Q: What does r2SCAN+U give for Tl3SnV2F9 [P-3m1]?
A: The magnitude of the V spin magnetic moment with spin-orbit coupling is 2.24 μ_B.

Q: What does r2SCAN+rVV10 give for Tl3Ce2ZrSe6 [C2/m]?
A: The magnitude of the Ce spin magnetic moment with spin-orbit coupling is 1.05 μ_B and the magnitude of the Zr spin magnetic moment with spin-orbit coupling is 0.41 μ_B.

Q: What does r2SCAN+U+rVV10 give for V3SeI3Br4 [P1]?
A: The magnitude of the V spin magnetic moment with spin-orbit coupling is 1.94 μ_B and the total spin moment (SOC included) is 6.02 μB per formula unit.

Task: estimate the r2SCAN result for Ba5IrIn [C2/c].
Answer: magnitude of the In spin magnetic moment with spin-orbit coupling 0.24 μ_B

Q: What does r2SCAN give for TiMnCo2Ir2Al2 [P-4m2]?
A: The magnitude of the Ti spin magnetic moment with spin-orbit coupling is 0.31 μ_B, the magnitude of the Mn spin magnetic moment with spin-orbit coupling is 3.38 μ_B, the magnitude of the Co spin magnetic moment with spin-orbit coupling is 1.24 μ_B and the total spin moment (SOC included) is 5.05 μB per formula unit.

Q: What does r2SCAN give for YCoSn3 [Cmmm]?
A: The magnitude of the Co spin magnetic moment with spin-orbit coupling is 0.27 μ_B.

Q: What does r2SCAN+rVV10 give for Na4ScPa3Se8 [R-3m]?
A: The magnitude of the Sc spin magnetic moment with spin-orbit coupling is 0.20 μ_B and the magnitude of the Pa spin magnetic moment with spin-orbit coupling is 1.20 μ_B.

Task: estimate the r2SCAN+U result for Na2InUCl8 [P2/m].
Answer: magnitude of the U spin magnetic moment with spin-orbit coupling 2.58 μ_B and total spin moment (SOC included) 2.90 μB per formula unit

Q: What does r2SCAN give for CsPuBS4 [P-1]?
A: The magnitude of the Pu spin magnetic moment with spin-orbit coupling is 3.83 μ_B.

Q: What does r2SCAN give for TiAuGa [Cmcm]?
A: The magnitude of the Ti spin magnetic moment with spin-orbit coupling is 0.19 μ_B.

Q: What does r2SCAN give for Na2USnS4 [P2/m]?
A: The magnitude of the U spin magnetic moment with spin-orbit coupling is 1.81 μ_B.

Q: What does r2SCAN give for MnPd15Sn4 [P4/mmm]?
A: The magnitude of the Mn spin magnetic moment with spin-orbit coupling is 4.21 μ_B and the total spin moment (SOC included) is 4.66 μB per formula unit.